## Al(N(CH3)2)F2 adsorbed on Al-terminated Ni2Al3(10-11)
rev-vdW-DF2 results
d_min(Al_ads-Al_surf): 2.52 angstrom
shortest N–Al bond length between adsorbate and surface: 2.02 angstrom
shortest F–Al bond length between adsorbate and surface: 1.88 angstrom
internal Al-N bond length of the adsorbate: 1.99 angstrom
internal C-N bond length of the adsorbate: 1.49 angstrom
longest intra-adsorbate Al-F bond length: 1.86 angstrom

## amorphous SiO2 with 4.1 OH per nm², band of the Si-O stretch of O bonded to Hf and Si (mixed with the symmetric Hf-O stretch of O bonded to Hf and Si; the higher in wavenumber of 2 such; one mode per cell) at the reacting site after the step O-H* + O-HfBr3* → (O)2HfBr2* + HBr (earlier: HfBr4 binds at O-H and loses Br as HBr), 1.5 nm² cell
GGA-PBEsol results
remark: such values missed their lab check in r2SCAN+rVV10; one small patch, and a learned potential made the glass; the product may have lower forms
band position (harmonic approximation): 1057 cm⁻¹

## HCOOH(ads) → HCOO(ads) + H(ads) on Ru(0001) at a Cl precoverage of 5.9 nm⁻², surface cell area 1.02 nm²
RPBE//rev-vdW-DF2 results
remark: not checked against measurements
surface reaction energy ΔE, each adsorbate in its own cell: -0.41 eV

## Al(N(CH3)2)2Cp adsorbed on Al/Ru-terminated RuAl(110)
rev-vdW-DF2 results
remark: this method missed its lab check on binding energies; an adsorbate's ring lies on the surface, and has nearly left its metal
adsorption Gibbs free energy ΔG_ads(T, p) at T = 200 °C and p = 10 Pa, harmonic approximation: -2.35 eV
adsorption Gibbs free energy ΔG_ads(T, p) at T = 300 °C and p = 10 Pa, harmonic approximation: -1.97 eV
adsorption Gibbs free energy ΔG_ads(T, p) at T = 400 °C and p = 10 Pa, harmonic approximation: -1.60 eV

## hafnon (HfSiO4), Sb atom occupying a Hf lattice site, μ_tot(q = 0) = 1 μB, μ_tot(q = -1) = 0 μB
r²SCAN results
remark: one charge is never the lowest (negative U); such energies were too low in their lab check
vertical emission energy for radiative capture of an electron by the defect in charge state 0: 2.40 eV
optical ionization energy (vertical) for electron detrapping from charge -1: 4.58 eV
vertical emission energy for radiative capture of a hole by the defect in charge state -1: 1.42 eV
vertical valence-band-to-defect transition energy, initial charge 0: 3.60 eV

## amorphous In-Zn oxide (In:Zn = 1:3), In atom (with a share of the trapped electrons; neighbours O at 2.19, 2.27, 2.28 and 2.29 Å; nearest metal Zn at 2.55 Å; 2.57 Å from the defect) at interstitial H (charge -1; as a hydroxyl; nearest metals In at 2.6 Å, Zn at 2.7 Å, In at 2.7 Å, Zn at 2.9 Å and Zn at 2.9 Å)
HSE06 ΔSCF on r2SCAN geometries results
remark: not checked against measurements; a learned potential made the glass; it may ionize in a larger cell; metals trap two of the electrons, and in HSE06 such forms are almost never as stable as charge +1; includes a lasting rearrangement of the glass; without the cell's charged background, about 0.2 eV higher per unit of positive charge
In 3d binding energy relative to the average for indium in the defect-free film: -0.43 eV

## indium zinc oxide (amorphous, 1 In per 5 Zn), Zn atom (bonded to 4 O at 1.94 to 1.98 Å), quenched sample no. 6, free of defects
HSE06 on r2SCAN geometries results
remark: such values missed their lab check; a learned potential made the glass
⁶⁷Zn quadrupole coupling constant (C_Q): 9.3 MHz

## clean TiN(100), ordered monolayer of the phosphonic acid C11H23O3P (R-PO(OH)2 → RPO3H* + ½ H2, R = undec-10-enyl), 2-molecule cell, 3.2 molecules/nm²
rev-vdW-DF2 results
remark: this kind of calculation missed its lab check
molecular layer thickness, taken as the vertical distance from the uncoated surface's top atom to the layer's top atom, H not counted: 11.5 angstrom